Calculated properties

| Compound | Symmetry | Method | Electron effective mass m* [m_0] |
|---|---|---|---|
| Pb3O4 | Pbam | DFT-HSE06 | 0.47 |